Computed values

GGA-PBEsol predicts that FePtNi6 (#123) has a volume of 11.1 Å³ per atom.

GGA-PBE gives La2MnCoSi2 (#115) a volume of 20.3 Å³ per atom.

GGA-PBEsol gives Co3Pt2Cu3Al8 (#25) a volume of 12.6 Å³ per atom.

PET-MAD-S 1.6 (machine-learned potential) predicts that PtCu3Al4 (#123) (under biaxial strain of +3% in the (001) plane) has a volume of 13.8 Å³ per atom.